crystal	system	theory	remark	W 4f BE shift vs. the same atom without the defect [eV]
W(110)/amorphous HfO<sub>2</sub>/W(110) with an excess of 6.2 O atoms nm⁻²	W atom (bonded to 2 O at 2.20 to 2.35 Å, 9 W at 2.66 to 3.27 Å and 1 Al at 2.70 Å; bonded to the added Al; in the electrode's outer plane) at Al on W's site (in the electrode's outer plane) in a stack	LAK ΔSCF on r2SCAN geometries	atoms' shifts narrowly missed their lab check; one small model of the interface; the stack has a lower, rebuilt form	-0.27